1. (110) surface of aluminum, initially bare, with 1.1 fluorine atoms added per square nanometer, recoil ejection of F from the surface, outermost F atom with 1 F-Al bond to the surface, recoil along the outward surface normal, 0.90 nm² cell, 0 K: r²SCAN initial length of the F–Al bond to the surface 1.68 angstrom, pre-recoil Bader charge QB of the F that receives the kick -0.89 e, mean partial charge from Bader analysis on the aluminum attached to it before momentum transfer 0.88 e